First-principles data

r2SCAN+rVV10 gives LuCuTe2 in P3m1 a cell volume per atom of 26.9 Å3/atom.

r2SCAN+rVV10 gives N3 V1 Zn2 in Cmc2$_1$ a cell volume per atom of 11.4 Å3/atom.

the RPA on formation and cohesion (on PBEsol's orbitals) predicts that La2 Mg1 O6 Zr1 in R$\bar{3}$ (remark: from hcp Zr) has a RPA-calculated E$_{form}$ of -3.50 eV atom⁻¹.

r2SCAN predicts that Cs1 Na1 O2 in P6$_3$/mmc has an E$_{form}$ of -1.13 eV atom⁻¹.

r2SCAN+rVV10 gives Cs1 H3 V1 in P4/mmm a total magnetic moment per atom of 0.00 μB/atom.

r2SCAN gives EuCdSn in P63mc a mass density of 7.67 g cm⁻³, a cohesive energy (E$_{coh}$) of 2.82 eV atom⁻¹ and a DOS at E$_F$ of 0.14 per eV per atom.

r2SCAN+U predicts that Cs3 F11 K2 Ni3 in P4mm has an E$_{form}$ of -2.69 eV atom⁻¹.

r2SCAN gives As1 Bi1 Cs2 Pd1 in Ama2 a total magnetic moment per atom of 0.00 μB/atom.